First-principles data

[r²SCAN+SOC] PtTa (P4/nmm), neutral Ta_{Pt} defect, supercell of 32 atoms: electronic DOS in a window of about ±0.4 eV centered on the Fermi energy = 0.568 states/eV per atom
[r²SCAN+SOC] Ta2PtSe6, Mo_{Ta} defect in a sheet, 1 out of 6: electronic DOS in a window of about ±0.4 eV centered on the Fermi energy = 0.198 states/eV per atom
[BEEF-vdW] Au3Pd13 (Amm2), Ni_{Pd} defect (site 1 of 7), 1 out of 26: electronic DOS in a window of about ±0.4 eV centered on the Fermi energy = 1.429 states/eV per atom, highest spin moment of any atom = 0.969 μ_B
[HSE12] ZrNb2N3 (R32), neutral Zr-on-Nb antisite (site 2 of 2), 48-atom cell: electronic DOS in a window of about ±0.4 eV centered on the Fermi energy = 0.237 states/eV per atom
[OFR2] Nb3Au2 (I4/mmm), As substituting for Au, 1 in 10: electronic DOS in a window of about ±0.4 eV centered on the Fermi energy = 0.615 states/eV per atom
[GGA-PBEsol] LaCuO3 (R-3c), Re substituting for Cu, 1 in 8: electronic DOS in a window of about ±0.4 eV centered on the Fermi energy = 0.224 states/eV per atom
[GGA-PBEsol] TiFePt2 (P4/mmm), neutral Fe-on-Ti antisite, 32-atom cell (remark: doubtful): electronic DOS in a window of about ±0.4 eV centered on the Fermi energy = 0.570 states/eV per atom, spin polarisation of the electronic states near the Fermi level = -64.72 %, total spin moment per cell = 20.66 μ_B, highest spin moment of any atom = 3.091 μ_B
[r²SCAN+D3(BJ)] 6R-TaSe2, Bi_{Se} defect (site 1 of 4), 1 out of 16 (remark: doubtful: the cells may differ in a second way, such as a distortion that only some of them made, so their differences needn't come from the stated change): electronic DOS in a window of about ±0.4 eV centered on the Fermi energy = 0.518 states/eV per atom
[r²SCAN] Mg4Ca3 (P63/m), neutral V_{Ca} defect, supercell of 28 atoms: electronic DOS in a window of about ±0.4 eV centered on the Fermi energy = 0.717 states/eV per atom
[GGA-PBEsol] In6Ag2Au5Sb2 (P1), Sn_{In} defect (site 4 of 6), 1 out of 12: electronic DOS in a window of about ±0.4 eV centered on the Fermi energy = 0.322 states/eV per atom
[OFR2] Pd2Se3 (R-3c): electronic DOS in a window of about ±0.4 eV centered on the Fermi energy = 0.501 states/eV per atom
[vdW-DF-cx] Mo8VTaSi6 (C2): electronic DOS in a window of about ±0.4 eV centered on the Fermi energy = 0.641 states/eV per atom
[vdW-DF2] ZnTa2Cl6 (C2/m) (remark: doubtful: the average over energy may be far from the value at the Fermi level itself, and can even change the other way): electronic DOS in a window of about ±0.4 eV centered on the Fermi energy = 0.287 states/eV per atom
[SCAN] AuNi4Sc (F-43m): electronic DOS in a window of about ±0.4 eV centered on the Fermi energy = 0.957 states/eV per atom
[GGA-PBEsol] In3S4 (I41/amd), Cr_{In} defect (6-fold site), 1 out of 12: electronic DOS in a window of about ±0.4 eV centered on the Fermi energy = 0.243 states/eV per atom, spin polarisation of the electronic states near the Fermi level = -18.55 %, total spin moment per cell = 2.525 μ_B, highest spin moment of any atom = 2.386 μ_B
[GGA-PBEsol] CuRh (I41/amd): electronic DOS in a window of about ±0.4 eV centered on the Fermi energy = 1.188 states/eV per atom